Simulation summary

At the rev-vdW-DF2 level, Ag in place of one Si atom 1.4 Å below the Si-terminated NiSi2(111) surface shows an Ag height above the topmost atoms of the clean surface of -1.52 angstrom, an off-site relaxation distance of silver of 0.08 angstrom, a r(Ag–nearest Ni) of 2.51 angstrom, a r(Ag–nearest Si) of 2.61 angstrom, a Bader net atomic charge Q(Ag) of -0.24 e and a largest atomic displacement in the host lattice of 0.24 angstrom.

At the rev-vdW-DF2 level, Ag in place of one Rh atom 1.2 Å below the Rh(110) surface shows an Ag height above the topmost atoms of the clean surface of -1.10 angstrom, an off-site relaxation distance of silver of 0.10 angstrom, a r(Ag–nearest Rh) of 2.68 angstrom, a Bader net atomic charge Q(Ag) of 0.03 e and a largest atomic displacement in the host lattice of 0.11 angstrom.